Compound; Case; Method; Work function φ [eV]
GaZn2Au; film with its surfaces parallel to the (110) planes, thickness ≈ 7 Å, Ag substituted for the outermost Au; r2SCAN meta-GGA; 4.44